Crystal & Symmetry & System & Theory & Remark & Result \\
\hline
HfZrO4 & Cmmm & Br on O's site, on the 4g site with 1 Hf + 2 Zr neighbours at a mean 2.10 Å & r²SCAN with HSE06 band edges & a further charge may be stable; this method missed its lab check & most positive thermodynamically stable charge state 1 e; lowest stable charge state q 0.00 e \\
gaseous HfCpBr & - & name: bromo(cyclopentadienyl)hafnium & B2GP-PLYP-D3(BJ)//ωB97X-D3(BJ) & not checked against measurements & first VDE of the corresponding monoanion 0.78 eV \\
amorphous In2O3 & - & O atom (bonded to 4 In; 1.93 Å from the defect) at interstitial H (charge +1; as a hydroxyl; nearest metals In at 2.5 Å, In at 2.5 Å, In at 2.6 Å, In at 2.7 Å and In at 2.8 Å) & HSE06 on r²SCAN geometries & such values missed their lab check; a learned potential made the glass & C_Q(¹⁷O) 1.70 MHz \\
wz-AlN with a cation-site Sc concentration of 25% & - & (0001) film at +3% biaxial strain, one quasi-random Al36Sc12N48 cell, single domain & r²SCAN+rVV10 & not checked against measurements & piezoelectric strain coefficient d$_{33}$,f of a clamped thin film, normal to the film plane 18.36 pm/V \\
wurtzite GaN & P6$_3$mc & B$_\text{Ga}$-Li$_\text{i}$ pair, in its lowest form at each charge & HSE06 & not checked against measurements & relaxation volume ΔV$_{rel}$ of the +1 charge state, Fermi energy at the valence band edge -8.3 Å³; relaxation volume (charge state +1, electron reservoir at the CBM) -2.2 Å³; linear strain dependence of the formation energy under in-plane biaxial tension on (001), defect charge +1, Fermi level pinned at the valence band edge 142 meV/%; minimum ∂E$_{form}$/∂ε over orientations, uniaxial tension along [100] with lateral relaxation, charge state +1, Fermi level at E$_v$ 39 meV/%; formation energy change per unit tensile strain under [100] uniaxial stress, highest value over orientations, q = +1, E$_F$ at the valence band maximum 52 meV/% \\
wz-Al$_{0.83}$Sc$_{0.17}$N with a cation-site Lu concentration of 4.17% & - & stress-free, one quasi-random Al38Sc8Lu2N48 cell, single domain & HSE06 & not checked against measurements & stress-form piezoelectric constant (e33) 1.99 C m⁻²; stress-form piezoelectric constant (e31) -0.68 C m⁻²; stress-form piezoelectric constant (e15) -0.30 C m⁻²; e31,f piezoelectric coefficient of a substrate-clamped film -1.62 C m⁻² \\
Al$_6$Re & Cmcm & - & RPBE + Boltzmann transport & the same calculation in r2SCAN missed its lab check & electrical resistivity due to phonon scattering at 673 K, current along a 221 μΩ-cm; electron-phonon resistivity at 673 K along [010] 100 μΩ-cm; ρ$_c$(673 K), phonon-limited 110 μΩ-cm; orientationally averaged phonon-limited resistivity at 673 K 127 μΩ-cm \\
bare Pt(111) & - & HfCl4 adsorbed on a full inhibitor layer of aniline (bound by aniline → aniline*; 1.8 per nm²), 1.67 nm² cell & optB88-vdW//r²SCAN+rVV10 & not checked against measurements; it binds more strongly between the inhibitors & E$_{ads}$ of the molecule (negative = bound) -1.30 eV \\
Ca and Hf co-doped wurtzite GaN (8.33% and 8.33% of cation sites, respectively) & - & (0001) film at 0% biaxial strain, one quasi-random Ga40Ca4Hf4N48 cell, single domain & r²SCAN+rVV10 & not checked against measurements & stress-form piezoelectric constant (e33) 1.13 C m⁻²; stress-form piezoelectric constant (e31) -0.47 C m⁻²; stress-form piezoelectric constant (e15) -0.32 C m⁻²; e31,f piezoelectric coefficient of a substrate-clamped film -0.88 C m⁻² \\
clean Cu(111) & - & HfCl4 adsorbed on a full inhibitor layer of ethanol (bound by EtOH → C2H5O* + ½ H2; 4.7 per nm²), 1.48 nm² cell & rev-vdW-DF2//r²SCAN+rVV10 & not checked against measurements & E$_{ads}$ of the molecule (negative = bound) -0.31 eV \\
Cl–I pair (neutral atoms, isolated) & - & lowest electronic state found, spin-unrestricted & scalar-relativistic Hartree-Fock & unlike r2SCAN's & net number of unpaired electrons at 0.3 Å 4; net number of unpaired electrons at 0.9 Å 0.00 \\
tetragonal P42/nmc phase of Hf$_{0.5}$Zr$_{0.5}$O$_2$ with La (3.12% of cation sites) and Sc (3.12% of cation sites), charge-balanced by vacancies on 1.56% of the O sublattice & - & stress-free, one quasi-random Hf15Zr15LaScO63 cell & r²SCAN+rVV10 & the tetragonal cell is distorted, and is tetragonal only on average & mean Born dynamical charge of La 4.20 e; mean Born dynamical charge of Hf 5.25 e; mean Born dynamical charge of Zr 5.35 e; mean Born dynamical charge of Sc 3.94 e; mean Born dynamical charge of O -2.65 e \\
polar Pca2₁ phase of Hf$_{0.5}$Zr$_{0.5}$O$_2$ with 6.25 cat.% Cd and compensating vacancies on 3.12% of O sites & - & stress-free, one quasi-random Hf15Zr15Cd2O62 cell & r²SCAN+rVV10 & - & calculated density 8.094 g/cm3; effective polar-mode frequency 304 cm⁻¹ \\
SiSiSi* → Si$_2$* + Si* on Mo(110) & - & - & rev-vdW-DF2 & not checked against measurements & ΔE of reaction with adsorbates at infinite separation -0.18 eV \\
vapor-phase exchange reaction of HfCl$_4$ with SiH$_3$N(CH$_3$)$_2$ yielding Hf(N(CH$_3$)$_2$)Cl$_3$ and SiH$_3$Cl & - & - & ωB97X-D3(BJ) & - & entropy of activation at 298 K with respect to the free reactants (singlet channel, 1 bar standard state) -183.5 J/(mol K); zero-point energy correction to the activation enthalpy from separated reactants (singlet pathway) 5.4 kJ/mol \\
non-crystalline Al$_2$O$_3$ with 7.2 surface OH groups per square nanometer & - & (2,4-dimethylpentadienyl)(ethylcyclopentadienyl)ruthenium adsorbed, 1.11 nm² cell & r²SCAN+rVV10 & one patch of a glass that a learned potential made; the slab has a lower form & adsorption-induced change in cell dipole moment, positive with the positive end outward 0.30 e Å; zero-point energy correction to the adsorption energy 0.04 eV; adsorption entropy ΔS$_{ads}$ at 250 °C and 1 bar, harmonic approximation -198 J/(mol K) \\
[Ga(C$_3$H$_3$NS)(H$_2$O)$_5$]³⁺ complex in water & - & octahedral, singlet, ligand bound by 1 ring N; ligand, in any protonation state: thiazole & ωB97M-V/SMD//B3LYP-D4 with 12 explicit outer waters & - & total IAO charge on the outer water molecules 0.93 e \\
amorphous indium gallium zinc oxide with an atomic ratio of In:Ga:Zn = 1:1:2 & - & O atom (neighbours Ga at 1.79 Å (which has 3 O), Zn at 1.96 Å (4 O), Zn at 2.00 Å (4 O); 2.65 Å from the defect) at an O vacancy (charge +1; the missing O was bonded to 2 Ga and 1 Zn; nearest metals Ga at 1.6 Å, Ga at 2.0 Å, Zn at 2.3 Å, Zn at 3.5 Å and Ga at 3.6 Å) & HSE06 on r²SCAN geometries & a learned potential made the glass; this form is never the stable one in HSE06 & spin-up minus spin-down s-electron count in the atomic PAW sphere 0.004 electrons; spin-up minus spin-down p occupancy of the atom's PAW sphere 0.063 electrons \\
layered hexagonal GaN doped with 4.17 cat% B, held flat & - & clamped to the wurtzite phase's (0001) plane at +2% biaxial strain, one quasi-random Ga46B2N48 cell & HSE06 on r²SCAN+rVV10 geometries & this method missed its lab check & computed E$_g$ (counting any defect levels) 3.1 eV \\
Zn and Zr co-doped wurtzite GaN (4.17% and 4.17% of cation sites, respectively) & - & stress-free, one quasi-random Ga44Zn2Zr2N48 cell, lowest unconstrained path found for polarization reversal in 48 formula units & GGA-PBEsol & not checked against measurements & energy barrier for polarization reversal 109.1 meV per formula unit \\
KNbO$_3$ crystallized in a perovskite lattice & - & (001) film at +1% biaxial strain, space group Amm2, pseudocubic axes a ≤ b, single domain at 0 K and fixed strain & r²SCAN+rVV10 with PBEsol's Born charges and ε∞ & this method missed its lab check; functionals disagree over twofold along one direction; the cell is polar, so this may be a frozen ferroelectric's response & lowest principal static dielectric constant 19.8; middle principal value of the diagonalised static permittivity tensor 30.0; largest principal static dielectric constant 449 \\
nitrogen ingress at the θ-CuAl$_2$(001) surface with Al termination & - & the most weakly bound atom of an adsorbed layer of 5.5 N atoms/nm² (4 per cell), with the others left on the surface, from its most stable site on the surface to that up to 2.15 Å deep & RPBE + harmonic transition-state theory on rescaled rev-vdW-DF2 geometries and vibrations & not checked against measurements; the saddle leads to a state with a displaced host atom & log₁₀ rate constant (s⁻¹) at 200 °C -4.6; log₁₀ rate constant (s⁻¹) at 300 °C -1.5; log₁₀ rate constant (s⁻¹) at 400 °C 0.6 \\
heavily doped SiGe (F-43m) with 3.12% substitution of Ge by B ([B] = 7.3×10²⁰ cm⁻³) & - & ordered alloy, periodic array of neutral dopants, at the undoped r2SCAN lattice, no spin-orbit coupling & TASK on r²SCAN geometries & not checked against measurements & E$_V$(doped) − E$_V$(undoped) with the host cores aligned 0.069 eV; Bloch spectral weight of the VB edge 99 %; proportion of the VBM wavefunction residing on B 1.6 %; change in CBM energy due to doping, with the host atom cores as reference 0.042 eV; spectral weight retained by the conduction band edge 98 %; atom-projected weight of B at the conduction band edge E$_C$ 0.4 % \\
clean Ru(0001) & - & bis(cyclopentadienyl)dihydridomolybdenum adsorbed, 1.01 nm² cell & optB88-vdW//r²SCAN+rVV10 & not checked against measurements; crowded by its periodic images; the adsorbed molecule has a nearly broken bond & E$_{ads}$ of the molecule (negative = bound) -3.63 eV \\